At the HSE06 on r2SCAN geometries level, an O atom (bonded to 1 In, 2 Ga and 1 Zn; 3.88 Å from the defect) at an O vacancy (charge 0; the missing O was bonded to 2 In and 1 Ga; nearest metals In at 1.7 Å, In at 1.8 Å, Ga at 2.4 Å, Ga at 3.5 Å and In at 3.7 Å) in a-InGaZnO₄ cooled at a rate of 270 × 10¹² K/s (remark: such values missed their lab check; a learned potential made the glass; includes a lasting rearrangement of the glass) shows an electric quadrupole coupling constant C_Q of the O-17 nucleus of -2.96 MHz.
At the r2SCAN+rVV10//rev-vdW-DF2 level, the reaction Rh(acac)(CO)2(g) + 27/2 O3(g) → Rh(s) + 7 CO2(g) + 27/2 O2(g) + 7/2 H2O(g) (acac: acetylacetonate) (remark: this method missed its lab check, putting depositions too far uphill) shows a ΔE_elec of reaction of -52.60 eV, a thermodynamic driving force as ΔG of reaction at 200 °C, each gas at 1 bar of -58.71 eV, a thermodynamic driving force as ΔG of reaction at 300 °C, each gas at 1 bar of -60.03 eV and a thermodynamic driving force as ΔG of reaction at 400 °C, each gas at 1 bar of -61.31 eV.